Calculated properties

clean amorphous HfO₂ surface, surface Hf atom (bonded to 5 O, and to O of the adsorbate; 1.7 Å below the adsorbate-free surface's top heavy atom) beside intact adsorbed MeOH, coverage 0.84 × 10¹⁴ cm⁻² by r2SCAN ΔSCF on r2SCAN+rVV10 geometries (remark: its lab check passed, but had no case like this; one small patch, and a learned potential made the glass; at best metastable, as a reacted form is lower; less sure for a transition metal in a compound) -> hafnium 4f7/2 core-electron binding energy shift (ΔCEBE) from the same level in the substrate 0.54 eV, Hf 4f7/2 BE shift from the substrate line (initial-state part only) 0.46 eV, final-state contribution to the Hf 4f7/2 core-level shift relative to the substrate peak 0.08 eV
hydroxylated wurtzite ZnO(10-10) bearing terminal OH, bridging OH and H₂O at 3.0, 3.0 and 3.0 per nm² respectively, C atom (in C9H24HfN3; bonded to 3 H and C; one of 3 alike) of the adsorbed product of the step O-H* + Hf(NEtMe)4 → O-Hf(NEtMe)3* + HNEtMe, coverage 0.75 × 10¹⁴ cm⁻² by r2SCAN ΔSCF on r2SCAN+rVV10 geometries (remark: not checked against measurements; the product may have lower forms) -> ΔBE(C 1s) vs. C bonded to 3 H and 1 C in Hf(NEtMe)4(g) -1.02 eV, initial-state component of the C 1s core-level binding energy shift, referenced to C bonded to 3 H and C in isolated gas-phase Hf(NEtMe)4 -0.04 eV, final-state effect on the carbon 1s binding-energy shift relative to carbon bonded to 3 H and C in gas-phase Hf(NEtMe)4 -0.98 eV
reaction 13/2 [AlH(CH3)2]2(g) + [NiCl2]2(g) → Ni2Al3(s) + 6 Al(CH3)3(g) + 4 Al(CH3)2Cl(g) + 13/2 H2(g) by RPBE//rev-vdW-DF2 (remark: this method missed its lab check, putting depositions too far uphill) -> reaction energy (electronic) -5.37 eV, Gibbs free energy of reaction at 200 °C and 1 bar partial pressure of each gas -11.64 eV, Gibbs free energy of reaction at 300 °C and 1 bar partial pressure of each gas -12.84 eV, Gibbs free energy of reaction at 400 °C and 1 bar partial pressure of each gas -14.04 eV
ZnTe (zinc telluride) (F-43m, #216), point defect Feᵢ by DD-RSH-CAM (remark: a lower state may be missing; the guest may have taken a host atom's site; this method missed its lab check) -> lower end of the stable charge-state range 0.00 e